Relaxed structures from a DFT study of Cd on Ga's site at the Sb core of the 30° Shockley partial in GaSb (F-43m)

They can include metastable forms and reference structures, such as a clean host or a free molecule. Learned potentials proposed many of the starting structures, and made any amorphous part.

The defect in the dipole's cell (CdGa287Sb288, charge +1), relaxed in r2SCAN:
576
Lattice="23.1983 -21.2788 1.0439 21.9976 21.2788 -0.9209 0 0 17.3492" pbc="T T T"
Sb 13.514 10.18 -0.396
Ga 16.039 11.05 -0.257
Ga 31.076 11.063 -0.308
Sb 18.594 6.625 -0.209
Sb 26.127 6.621 -0.168
Ga 21.103 7.5 -0.171
Ga 28.623 7.5 -0.221
Sb 21.079 10.16 -0.185
Sb 28.591 10.152 -0.227
Ga 23.585 11.039 -0.177
Sb 16.069 13.716 -0.223
Ga 18.59 14.592 -0.15
Ga 26.087 14.582 -0.165
Ga 26.199 3.967 -0.108
Sb 23.588 13.699 -0.137
Sb 26.116 17.239 -0.08
Sb 18.659 17.253 -0.055
Ga 23.829 0.427 0.048
Ga 21.18 18.152 -0.03
Ga 16.438 0.416 0.08
Sb 14.026 -0.544 0.192
Ga 14.061 -3.167 0.345
Ga 29.071 -3.096 0.264
Sb 31.695 -7.499 0.43
Sb 34.23 -3.879 0.433
Ga 11.611 -6.824 0.514
Ga 34.213 -6.565 0.532
Sb 11.633 -4.216 0.528
Sb 9.078 -7.586 0.644
Ga 6.604 -3.133 0.777
Ga 36.774 -3.042 0.929
Sb 6.604 -0.458 0.972
Ga 4.182 0.484 1.072
Sb 44.597 -0.46 1.189
Ga 42.122 0.442 1.257
Sb 4.564 3.123 1.308
Sb 36.939 -0.397 1.42
Ga 7.127 3.986 1.364
Sb 7.181 6.649 1.478
Ga 37.321 4.052 1.63
Sb 37.36 6.69 1.67
Ga 9.714 7.514 1.686
Ga 12.256 11.096 1.746
Sb 12.348 3.018 1.789
Sb 34.837 3.214 1.833
Sb 14.801 6.622 1.846
Ga 32.364 7.561 1.806
Sb 32.343 10.199 1.832
Ga 14.849 3.955 1.923
Sb 29.888 6.632 1.938
Ga 17.317 7.504 1.943
Sb 17.305 10.168 1.925
Ga 27.337 11.031 1.95
Ga 29.95 3.977 2.008
Sb 22.368 6.62 2.007
Ga 24.87 7.498 2.001
Sb 24.838 10.154 1.988
Ga 19.819 11.045 1.98
Sb 19.836 13.707 2.023
Sb 27.329 13.683 1.984
Ga 22.345 14.591 2.042
Sb 10.345 -0.693 2.061
Sb 32.526 -0.438 2.131
Sb 19.932 3.084 2.052
Sb 27.464 3.087 2.064
Ga 22.434 3.964 2.07
Sb 22.398 17.25 2.136
Ga 24.903 18.149 2.114
Sb 25.136 -0.455 2.207
Ga 20.11 0.434 2.247
Ga 27.628 0.433 2.166
Sb 17.631 -0.455 2.292
Ga 12.736 0.404 2.259
Sb 20.266 -18.171 2.391
Ga 22.768 -17.268 2.351
Sb 22.841 -14.612 2.437
Ga 25.352 -13.726 2.443
Ga 22.837 -6.643 2.443
Sb 22.775 -3.988 2.369
Ga 17.759 -3.11 2.402
Ga 25.278 -3.108 2.374
Ga 17.855 -13.713 2.503
Sb 17.86 -11.064 2.529
Sb 25.376 -11.067 2.476
Ga 20.358 -10.18 2.48
Ga 27.891 -10.187 2.519
Sb 20.336 -7.526 2.46
Sb 27.883 -7.527 2.493
Sb 15.289 -4.045 2.506
Sb 30.357 -3.978 2.476
Ga 32.866 -3.055 2.53
Ga 15.328 -6.689 2.555
Ga 30.397 -6.638 2.573
Ga 10.34 -3.279 2.64
Sb 32.939 -11.087 2.683
Ga 12.854 -10.227 2.672
Sb 12.839 -7.589 2.703
Sb 35.477 -7.502 2.736
Ga 34.814 0.703 2.672
Ga 7.824 -6.719 2.83
Sb 7.838 -4.079 2.892
Ga 38.009 -6.658 2.978
Ga 8.093 0.443 3.015
Sb 38.066 -3.995 3.073
Ga 40.612 -3.131 3.165
Sb 3.027 -0.461 3.24
Ga 0.562 0.455 3.302
Sb 40.891 -0.476 3.411
Ga 38.422 0.39 3.521
Sb 8.427 3.064 3.524
Sb 38.542 3.081 3.745
Ga 11.003 3.871 3.887
Sb 10.991 6.568 3.876
Ga 36.117 7.553 3.858
Sb 13.514 10.174 3.941
Ga 33.631 4.167 3.993
Sb 33.594 6.773 3.987
Ga 13.51 7.491 3.989
Ga 31.095 11.052 4.026
Sb 16.141 3.079 4.14
Sb 18.59 6.621 4.129
Ga 28.634 7.514 4.112
Sb 28.598 10.165 4.108
Ga 16.034 11.052 4.081
Sb 16.057 13.722 4.118
Sb 23.711 3.085 4.249
Sb 31.212 3.089 4.16
Ga 18.655 3.961 4.202
Ga 26.203 3.967 4.227
Sb 26.139 6.623 4.166
Ga 21.101 7.5 4.167
Sb 21.081 10.161 4.151
Ga 23.588 11.044 4.16
Sb 23.601 13.704 4.198
Ga 18.579 14.59 4.194
Ga 26.106 14.591 4.17
Ga 31.284 0.408 4.31
Sb 18.638 17.251 4.298
Sb 26.156 17.252 4.25
Ga 21.155 18.148 4.317
Sb 21.41 -0.454 4.396
Sb 28.813 -0.454 4.389
Ga 16.292 0.431 4.419
Ga 23.892 0.433 4.372
Sb 23.998 -18.161 4.518
Ga 26.521 -17.26 4.526
Ga 21.519 -3.109 4.532
Sb 13.789 -0.488 4.539
Ga 19.024 -17.277 4.575
Sb 26.598 -14.603 4.618
Ga 21.59 -13.728 4.613
Sb 21.608 -11.069 4.646
Ga 24.113 -10.185 4.64
Sb 24.097 -7.528 4.62
Ga 19.086 -6.652 4.634
Ga 26.606 -6.65 4.646
Sb 19.029 -3.998 4.565
Sb 26.55 -3.994 4.565
Ga 29.056 -3.099 4.607
Sb 19.091 -14.62 4.654
Ga 29.124 -13.725 4.678
Sb 29.16 -11.059 4.703
Ga 16.616 -10.199 4.714
Sb 16.597 -7.554 4.705
Ga 14.015 -3.136 4.651
Sb 14.125 -11.093 4.807
Ga 31.684 -10.172 4.824
Sb 31.699 -7.496 4.768
Sb 34.249 -3.881 4.767
Ga 11.555 -6.663 4.86
Ga 34.221 -6.567 4.866
Sb 11.528 -3.998 4.88
Sb 9.075 -7.579 4.982
Ga 6.669 -3.146 5.106
Ga 36.817 -3.085 5.246
Sb 6.902 -0.479 5.229
Ga 34.9 0.696 5.185
Ga 4.409 0.453 5.349
Sb 44.502 -0.462 5.569
Sb 4.596 3.112 5.633
Sb 37.184 -0.468 5.704
Ga 42.026 0.446 5.65
Ga 7.142 3.979 5.689
Sb 7.192 6.645 5.801
Ga 37.347 4.056 5.927
Sb 37.37 6.692 6.006
Ga 9.727 7.496 6.008
Sb 34.877 3.194 6.085
Ga 12.255 11.095 6.081
Sb 12.314 3.021 6.163
Sb 14.793 6.611 6.191
Ga 32.358 7.572 6.19
Sb 32.343 10.208 6.191
Ga 14.842 3.941 6.276
Ga 29.942 3.983 6.307
Sb 22.373 6.622 6.341
Sb 29.882 6.638 6.277
Ga 17.313 7.497 6.282
Ga 24.874 7.5 6.333
Sb 17.304 10.162 6.259
Sb 24.839 10.155 6.324
Ga 19.82 11.04 6.316
Ga 27.339 11.03 6.288
Sb 27.327 13.682 6.328
Sb 32.748 -0.381 6.414
Sb 19.945 3.088 6.391
Sb 27.458 3.088 6.404
Ga 22.445 3.966 6.407
Sb 19.843 13.702 6.355
Ga 22.352 14.59 6.373
Ga 24.92 18.155 6.436
Sb 17.652 -0.46 6.548
Ga 20.13 0.437 6.531
Ga 27.586 0.434 6.55
Sb 22.413 17.25 6.461
Sb 25.11 -0.458 6.574
Sb 20.249 -18.168 6.736
Ga 22.756 -17.265 6.695
Sb 22.778 -3.992 6.714
Ga 17.763 -3.114 6.72
Ga 25.277 -3.111 6.716
Ga 12.569 0.414 6.739
Sb 22.832 -14.609 6.778
Ga 17.864 -13.717 6.837
Ga 25.343 -13.716 6.784
Sb 25.375 -11.058 6.814
Ga 20.362 -10.182 6.821
Sb 20.338 -7.529 6.806
Sb 27.892 -7.514 6.829
Ga 22.838 -6.647 6.785
Sb 15.283 -4.023 6.805
Sb 30.379 -3.952 6.807
Sb 17.867 -11.071 6.872
Ga 27.892 -10.176 6.859
Ga 15.329 -6.675 6.868
Ga 30.409 -6.616 6.905
Ga 32.895 -3.017 6.852
Sb 32.943 -11.1 7.012
Ga 12.856 -10.229 6.975
Sb 12.845 -7.591 6.972
Sb 35.472 -7.503 7.076
Ga 7.822 -6.725 7.174
Ga 10.312 -3.262 7.153
Ga 38 -6.656 7.329
Sb 7.819 -4.085 7.266
Sb 38.045 -3.991 7.441
Ga 40.585 -3.12 7.517
Sb 3.106 -0.453 7.493
Ga 7.941 0.477 7.509
Ga 0.631 0.455 7.575
Sb 10.295 -0.668 7.752
Sb 40.764 -0.456 7.81
Sb 8.396 3.092 7.883
Ga 38.277 0.479 7.958
Sb 38.513 3.137 8.097
Sb 10.982 6.582 8.22
Ga 36.114 7.561 8.194
Ga 10.986 3.893 8.259
Ga 33.646 4.007 8.306
Sb 33.629 6.663 8.313
Ga 13.507 7.497 8.331
Sb 13.515 10.177 8.276
Sb 28.594 10.156 8.447
Ga 16.039 11.048 8.417
Ga 31.079 11.066 8.366
Sb 16.166 3.082 8.482
Sb 31.179 3.119 8.487
Ga 18.668 3.975 8.539
Sb 18.601 6.632 8.467
Sb 26.129 6.624 8.506
Ga 21.11 7.506 8.503
Ga 28.625 7.503 8.453
Sb 21.084 10.165 8.49
Ga 23.59 11.044 8.497
Sb 16.069 13.714 8.45
Sb 23.593 13.703 8.537
Ga 18.59 14.591 8.523
Ga 26.094 14.588 8.509
Ga 31.411 0.476 8.558
Sb 23.709 3.084 8.591
Ga 26.202 3.97 8.567
Sb 26.124 17.245 8.592
Sb 18.659 17.251 8.619
Ga 21.18 18.151 8.645
Sb 21.358 -0.453 8.735
Sb 28.918 -0.445 8.691
Ga 16.469 0.442 8.72
Ga 23.842 0.429 8.72
Sb 24.013 -18.161 8.844
Sb 14.025 -0.487 8.781
Ga 19.019 -17.273 8.924
Ga 26.534 -17.263 8.85
Sb 26.605 -14.606 8.944
Sb 19.013 -3.994 8.901
Sb 26.562 -3.985 8.903
Ga 21.505 -3.107 8.866
Ga 29.071 -3.094 8.94
Sb 19.087 -14.617 8.999
Ga 21.587 -13.726 8.956
Ga 29.131 -13.733 9.007
Sb 21.612 -11.068 8.986
Sb 29.161 -11.064 9.035
Ga 16.603 -10.199 9.045
Ga 24.117 -10.182 8.982
Sb 16.579 -7.55 9.032
Sb 24.105 -7.524 8.96
Ga 19.071 -6.65 8.97
Ga 26.615 -6.643 8.983
Ga 14.046 -3.15 8.98
Sb 14.102 -11.069 9.147
Ga 31.681 -10.17 9.148
Sb 31.693 -7.494 9.101
Sb 34.229 -3.878 9.107
Ga 11.617 -6.824 9.187
Ga 34.212 -6.563 9.204
Sb 11.631 -4.21 9.201
Sb 9.083 -7.58 9.32
Ga 6.615 -3.128 9.454
Ga 36.773 -3.041 9.604
Sb 6.662 -0.45 9.626
Ga 4.224 0.481 9.731
Sb 44.596 -0.461 9.865
Ga 42.121 0.443 9.933
Sb 4.571 3.124 9.98
Ga 7.128 3.991 10.049
Sb 36.937 -0.398 10.095
Sb 7.182 6.656 10.147
Ga 37.321 4.052 10.306
Sb 37.361 6.69 10.346
Ga 9.712 7.53 10.339
Ga 12.257 11.101 10.416
Sb 12.357 3.043 10.488
Sb 34.836 3.215 10.509
Sb 14.808 6.633 10.524
Ga 32.364 7.564 10.48
Sb 32.344 10.203 10.507
Ga 14.864 3.969 10.611
Sb 29.889 6.634 10.613
Ga 17.324 7.511 10.621
Sb 17.309 10.174 10.599
Ga 27.341 11.038 10.624
Sb 10.389 -0.666 10.68
Sb 19.94 3.089 10.734
Sb 27.464 3.088 10.739
Ga 22.44 3.968 10.746
Ga 29.95 3.978 10.683
Sb 22.372 6.624 10.681
Ga 24.873 7.503 10.675
Sb 24.842 10.158 10.663
Ga 19.823 11.049 10.655
Sb 19.84 13.71 10.697
Sb 27.335 13.69 10.659
Ga 22.349 14.594 10.715
Sb 32.525 -0.438 10.808
Ga 27.627 0.434 10.843
Sb 22.404 17.253 10.809
Ga 24.91 18.151 10.787
Sb 17.642 -0.453 10.938
Sb 25.135 -0.454 10.885
Ga 12.777 0.429 10.898
Ga 20.117 0.438 10.899
Ga 22.769 -17.268 11.026
Sb 22.776 -3.987 11.046
Ga 25.278 -3.107 11.049
Sb 20.267 -18.171 11.067
Sb 22.841 -14.612 11.113
Ga 25.352 -13.726 11.119
Sb 20.336 -7.525 11.137
Ga 22.838 -6.643 11.119
Sb 15.285 -4.034 11.148
Ga 17.76 -3.109 11.066
Ga 17.855 -13.713 11.18
Sb 17.861 -11.064 11.207
Sb 25.376 -11.067 11.152
Ga 20.359 -10.18 11.156
Ga 27.892 -10.187 11.195
Sb 27.883 -7.527 11.169
Ga 15.326 -6.68 11.207
Ga 30.397 -6.638 11.247
Sb 30.357 -3.978 11.151
Ga 32.866 -3.055 11.205
Sb 32.938 -11.076 11.342
Ga 12.853 -10.216 11.348
Ga 10.35 -3.252 11.313
Ga 34.812 0.703 11.347
Sb 12.837 -7.574 11.383
Sb 35.478 -7.498 11.408
Ga 7.831 -6.71 11.506
Sb 7.85 -4.067 11.568
Ga 38.01 -6.656 11.651
Sb 38.067 -3.994 11.747
Ga 8.133 0.461 11.683
Ga 40.613 -3.13 11.839
Sb 3.052 -0.459 11.9
Ga 0.58 0.455 11.968
Sb 40.889 -0.476 12.086
Ga 38.421 0.39 12.196
Sb 8.443 3.085 12.199
Sb 38.543 3.081 12.42
Sb 10.985 6.625 12.528
Ga 36.116 7.558 12.533
Ga 11.004 3.953 12.563
Sb 13.518 10.19 12.613
Ga 33.631 4.168 12.668
Sb 33.594 6.775 12.662
Ga 13.516 7.512 12.664
Ga 31.097 11.059 12.7
Sb 16.142 3.082 12.825
Sb 31.212 3.09 12.835
Sb 18.595 6.628 12.806
Sb 26.139 6.625 12.841
Ga 21.104 7.504 12.841
Ga 28.635 7.517 12.787
Sb 21.084 10.165 12.826
Sb 28.6 10.169 12.783
Ga 23.59 11.046 12.834
Ga 16.039 11.063 12.755
Sb 16.061 13.73 12.792
Ga 26.107 14.594 12.844
Sb 23.71 3.086 12.926
Ga 18.651 3.967 12.88
Ga 26.203 3.968 12.903
Sb 23.603 13.707 12.872
Ga 18.583 14.595 12.868
Sb 26.16 17.255 12.925
Ga 23.879 0.432 13.046
Ga 31.282 0.408 12.987
Sb 18.641 17.255 12.971
Ga 21.159 18.15 12.989
Sb 13.849 -0.491 13.127
Sb 21.392 -0.45 13.069
Sb 28.811 -0.455 13.066
Ga 16.311 0.425 13.06
Sb 24.003 -18.161 13.19
Ga 26.526 -17.262 13.201
Sb 19.019 -3.992 13.239
Sb 26.548 -3.994 13.242
Ga 21.511 -3.105 13.204
Ga 19.024 -17.276 13.251
Sb 19.091 -14.618 13.331
Sb 26.603 -14.605 13.291
Ga 21.59 -13.726 13.289
Sb 21.608 -11.068 13.322
Ga 24.114 -10.184 13.317
Sb 24.096 -7.527 13.297
Ga 26.606 -6.65 13.322
Ga 19.08 -6.646 13.306
Ga 14.028 -3.119 13.294
Ga 29.055 -3.1 13.283
Ga 29.128 -13.726 13.355
Sb 29.162 -11.06 13.377
Ga 16.612 -10.186 13.385
Sb 16.588 -7.537 13.372
Sb 31.701 -7.497 13.44
Sb 34.25 -3.881 13.442
Sb 14.124 -11.087 13.481
Ga 31.686 -10.174 13.494
Ga 11.551 -6.622 13.537
Ga 34.222 -6.567 13.54
Sb 11.526 -3.95 13.572
Sb 9.078 -7.571 13.658
Ga 6.674 -3.142 13.783
Ga 36.817 -3.084 13.92
Sb 6.921 -0.476 13.899
Ga 34.899 0.698 13.86
Ga 4.424 0.452 14.017
Sb 44.512 -0.46 14.234
Ga 42.033 0.446 14.32
Sb 4.6 3.111 14.306
Sb 37.183 -0.468 14.379
Ga 7.146 3.974 14.372
Sb 7.197 6.642 14.476
Ga 37.347 4.057 14.6
Sb 37.37 6.694 14.679
Ga 9.727 7.506 14.685
Sb 12.284 3.127 14.779
Sb 34.877 3.195 14.759
Ga 12.256 11.098 14.757
Ga 14.809 3.975 14.936
Sb 14.807 6.639 14.863
Ga 32.357 7.574 14.864
Sb 17.311 10.178 14.933
Sb 32.342 10.21 14.865
Ga 29.941 3.983 14.982
Sb 22.369 6.62 15.016
Sb 29.882 6.639 14.952
Ga 17.321 7.517 14.958
Ga 24.87 7.495 15.008
Sb 24.835 10.15 14.999
Ga 19.825 11.048 14.991
Ga 27.333 11.023 14.963
Sb 19.846 13.709 15.03
Sb 27.317 13.672 15.004
Ga 22.355 14.594 15.047
Sb 32.748 -0.382 15.089
Sb 19.937 3.086 15.067
Sb 27.457 3.088 15.079
Ga 22.437 3.963 15.083
Sb 22.414 17.254 15.135
Ga 24.921 18.157 15.111
Sb 17.627 -0.454 15.233
Sb 25.1 -0.457 15.249
Ga 20.107 0.432 15.211
Ga 27.578 0.433 15.225
Sb 20.252 -18.168 15.409
Ga 22.759 -17.266 15.368
Sb 22.77 -3.988 15.388
Ga 17.75 -3.107 15.395
Ga 25.271 -3.11 15.39
Cd 12.539 0.435 15.392
Sb 22.835 -14.61 15.452
Ga 17.862 -13.71 15.511
Ga 25.346 -13.718 15.458
Sb 17.863 -11.061 15.545
Sb 25.377 -11.059 15.489
Ga 20.36 -10.177 15.495
Ga 27.895 -10.178 15.534
Sb 20.332 -7.523 15.48
Sb 27.893 -7.516 15.504
Ga 15.324 -6.658 15.54
Ga 22.833 -6.644 15.46
Sb 15.268 -4.007 15.477
Sb 30.38 -3.956 15.482
Ga 32.896 -3.018 15.527
Ga 12.853 -10.219 15.647
Sb 12.84 -7.579 15.643
Ga 30.411 -6.622 15.581
Sb 32.943 -11.092 15.688
Sb 35.473 -7.5 15.751
Ga 7.81 -6.738 15.849
Sb 7.805 -4.105 15.942
Ga 10.279 -3.24 15.863
Ga 38.002 -6.654 16.004
Sb 38.047 -3.989 16.115
Ga 40.587 -3.119 16.19
Sb 3.109 -0.451 16.163
Ga 7.9 0.447 16.221
Ga 0.633 0.455 16.245
Sb 10.222 -0.68 16.527
Sb 40.768 -0.455 16.481
Ga 38.28 0.479 16.631
Sb 8.39 3.07 16.559
Sb 38.514 3.138 16.77
Ga 10.976 3.914 16.898
Sb 10.972 6.598 16.906
Ga 36.114 7.563 16.866
Ga 33.646 4.007 16.98
Sb 33.629 6.663 16.987
Ga 13.503 7.499 17.002
Sb 16.137 3.063 17.139
Ga 31.41 0.476 17.232
Sb 31.179 3.119 17.161
Ga 18.639 3.964 17.209
Sb 23.704 3.082 17.265
Sb 21.34 -0.452 17.417
Sb 28.917 -0.446 17.362
Sb 24.014 -18.162 17.518
Ga 26.535 -17.265 17.523
Ga 21.497 -3.106 17.543
Ga 19.02 -17.272 17.596
Sb 26.608 -14.607 17.619
Ga 21.588 -13.725 17.629
Sb 24.103 -7.524 17.632
Ga 19.065 -6.645 17.646
Sb 19.003 -3.99 17.576
Sb 26.56 -3.985 17.575
Sb 19.087 -14.614 17.67
Ga 29.135 -13.736 17.682
Sb 21.611 -11.067 17.659
Sb 29.163 -11.067 17.711
Ga 16.599 -10.189 17.721
Ga 24.117 -10.182 17.655
Sb 16.57 -7.537 17.709
Ga 26.614 -6.644 17.657
Sb 14.1 -11.067 17.816
Ga 31.685 -10.177 17.831
